PET-OMat-S (machine-learned potential) predicts that neutral Clᵢ in Cs₂IrOCl₅ (Cmcm, #63) (pure-element reservoirs, 36-atom supercell) has a defect formation enthalpy ΔH_f of -0.09 eV.

PET-OMat-S (machine-learned potential) predicts that a neutral Rh vacancy in Fe5Rh (P-3m1) (36-atom cell, Fe-rich) has a defect formation enthalpy ΔH_f of 2.22 eV.

r²SCAN gives the (0 1 0) face of Ca₂Rh₂Sb (calcium rhodium antimonide) (C2/c, #15) (11.3 Å thick) a mean nearest-neighbour distance of 2.746 Å, a distance between the top and bottom atomic planes of the slab of 9.994 Å and a minimum distance between any two atoms of 2.541 Å.

GGA-PBEsol gives C substituting for Ge (site 1 of 5) in Ge5Si7 (Pm) (1 in 10) a calculated E_LUMO − E_HOMO of 0.031 eV.

r2SCAN+SOC predicts that the (010) surface of CaAgGe2 (P21/m) (8.5 Å film) has a work function Φ of 4.04 eV.

r²SCAN gives the (1 1 0) face of Heusler TiFe₂Al (6.1 Å thick) (remark: doubtful: the cells may be in different spin or electronic states, so their differences needn't come from the stated change) a total magnetic moment per atom of 0.79 μB/atom.

LDA predicts that MgLaAu4Zn2 (R-3m) has a density of states within about 0.4 eV of the Fermi energy of 0.421 states/eV per atom.

r²SCAN gives the (10-10) surface of Cs2PbCl6 (P-3m1) (18.9 Å film) a specific surface energy of 0.13 J m-2.